First-principles data

HSE06 gives CGeSi2(110) (Fmm2) (9.7-Å-thick slab) an E_vac − E_CBM of 4.26 eV.
HSE06 gives ErLiS2(11-20) (R-3m) (3.9-Å-thick slab) a magnetic moment of 0.75 μ_B/atom.
LDA gives AlCGe6Si6 (P1) (long dopant–dopant distance) (remark: doubtful: it includes the strain energy of another functional's geometry) a pair interaction energy E_int (negative values indicate attraction) of -0.091 eV.
Stillinger-Weber (force field) gives CdHgSeTe3Zn2 (Pm) a polycrystalline shear wave velocity of 1.835 km/s and a Debye temperature from elastic constants of 198.1 K.
HSE06 predicts that La14YAl (P4/mmm) has a near-Fermi-level density of states (DOS, window half-width ≈ 0.4 eV) of 1.202 states/eV per atom.
PBEsol gives Nb substituting for Mo in MoPt2Cu (P4/mmm) (1 in 8) a substitutional energy of -0.82 eV.
PBEsol predicts that HfMn2O8W(010) (Cmmm) (7.0-Å-thick slab) (remark: not the ground state) has an ionization potential (IP) of 6.16 eV.
HISS predicts that F substituting for O in BaSrHfNbO6 (F-43m) (1 in 24) has a near-Fermi-level density of states (DOS, window half-width ≈ 0.4 eV) of 0.228 states/eV per atom.